First-principles data

- Zn2OCl2 (space group No. 70): LAK computed lowest direct bandgap 3.206 eV
- ZrSnSe2S2 (space group P-4), +2.4% biaxial strain in the (110) plane, other dimensions held: HSE06@PBE computed lowest direct bandgap 2.040 eV
- C16H4F6P2Se2 (space group No. 2): HSE12 computed lowest direct bandgap 2.483 eV, directionally averaged hole effective mass (harmonic mean) 2.327 m_0
- Cd3PbS4 (space group No. 6), (001) biaxial strain, ε = +0.75%: HSE06 hybrid DFT computed lowest direct bandgap 2.631 eV, directionally averaged hole effective mass (harmonic mean) 0.802 m_0, strain-induced change in total energy 0.471 meV per atom, mean in-plane stress σ∥ (positive = tensile) 0.437 GPa
- Kr (space group P63/mmc), at 4 GPa: rev-vdW-DF2 computed lowest direct bandgap 7.413 eV; vs measured: Kr (solid, Fm-3m) at ambient pressure: band gap = 11.7 eV (from Wannier series limit, n=2 and 3 lines, optical exciton series)
- Y3ScO6 (space group R-3), at 4 GPa: DD-RSH-CAM computed lowest direct bandgap 7.608 eV
- GeH3BCl5PPb (space group No. 11), pressure: 1 GPa: DD-RSH-CAM computed lowest direct bandgap 3.301 eV
- MgC2 (space group No. 136), +3% biaxial (100) strain at constant perpendicular cell length: HSE06 hybrid DFT computed lowest direct bandgap 4.178 eV, strain-induced change in total energy 10.98 meV per atom, mean in-plane stress σ∥ (positive = tensile) 4.400 GPa